Computed values

At the HSE06 hybrid DFT level, the (010) surface of WMoGeSi3 in Cmcm, no. 63 (11.9 Å thick) (remark: doubtful: it includes the strain energy of another functional's geometry) shows an E_surf of 2.44 J/m2.

At the EV93 level, the (101) surface of Zr4CuGa in P4/mcc, no. 124 (6.1 Å thick) shows a DOS near EF (about ±0.2 eV) of 1.298 states/eV per atom.

At the HSE06 hybrid DFT level, Sn substituting for Al (site 3 of 7) in GaAl7Sb8 in P3m1 (1 in 21) (remark: doubtful: it includes the strain energy of another functional's geometry) shows a substitution energy E_sub of 1.37 eV.

According to PET-OMat-S+D3(BJ) (machine-learned potential), a Sb_In^{0} center (site 4 of 6) in In6Al2P7Sb in R3m, no. 160 (48-atom supercell, elemental reference states) has a defect formation enthalpy ΔHf of 1.08 eV.

At the SevenNet-0 (machine-learned potential) level, the (11-20) surface of PbGeTeO6 in P312 (7.7 Å film) shows an E_surf of 0.79 J/m2.

At the PBEsol+DMFT level, a (11-20) film of RuB (about 7 Å thick, with Fe for the outermost Ru) shows a largest persistent d-electron local moment in the paramagnet of 1.426 μ_B, a largest instantaneous d-shell magnetic moment of 2.063 μ_B and an effective mass enhancement of 3.303.

At the rVV10 level, a 2D form of HfZrSnS6 in R3, no. 146 (2-layer stack) shows a cleavage energy Ecl of 0.37 J/m2.

At the HSE03 level, Zn substituting for Pd in MgPtPd2 in P4/mmm (1 in 16) shows a DOS near EF (about ±0.4 eV) of 0.580 states/eV per atom.

At the DFT (PBEsol) level, Zn2Si2PSbAs2 in C2, no. 5 shows an electron effective mass m* of 0.15 m_e.

According to MS-PBEl, Cu2Sn3 in P63/mmc, no. 194 (remark: doubtful: it includes the strain energy of another functional's geometry) has a ΔEf of -0.03 eV per atom.

At the DFT-LDA level, the (010) surface of Mg2CdZnS4 in Cm, no. 8 (6.0 Å thick) shows an electron affinity χ of 3.88 eV.

At the DFT (PBEsol) level, TiPSe in Immm shows a DOS near EF (about ±0.2 eV) of 0.146 states/eV per atom, a G_Hill of 93.52 GPa, a Young's modulus (Voigt–Reuss–Hill average) of 224.7 GPa, a ν_VRH of 0.201, a polycrystalline longitudinal sound velocity of 6.775 km/s and a transverse acoustic velocity vT in polycrystalline form of 4.144 km/s.